Simulation summary

| formula | case | theory | remark | result |
|---|---|---|---|---|
| hydroxylated (101) face of α-cristobalite SiO2 with 4.9 OH nm⁻² present as single silanols | band of the rock of CH3 bonded to Si (mixed with the antisymmetric Si-C stretch of CH3 bonded to Si; the 2nd highest in wavenumber of 3 such; 2 modes per cell) at the reacting site before the step O-SiMe3* + MgCp2 → O-Mg(C5H5)* + Si(C5H5)Me3 (earlier: SiMe3(NMe2) binds at O-H and loses NMe2 as HNMe2), cell area 1.6 nm² | r²SCAN+rVV10 | such values missed their lab check in r2SCAN+rVV10 | lowest harmonic normal-mode frequency within the band 758 cm-1; harmonic frequency ω of the band's highest-frequency mode 767 cm-1 |
| amorphous Si3N4 surface carrying 4.3 × 10¹⁴ NH2/cm² and 4.3 × 10¹⁴ NH/cm² | band of the scissor of NH2 bonded to Si (4 modes per cell) at the reacting site before the step N-H* + HfCl4 → N-HfCl3* + HCl, cell area 1.2 nm² | r²SCAN+rVV10 | such values missed their lab check in r2SCAN+rVV10; one small patch, and a learned potential made the glass | lowest harmonic normal-mode frequency within the band 1529 cm-1; harmonic frequency ω of the band's highest-frequency mode 1594 cm-1; harmonic infrared absorption frequency for surface-normal polarisation 1566 cm-1; IR frequency in the harmonic approximation, with the E-field along the surface 1539 cm-1 |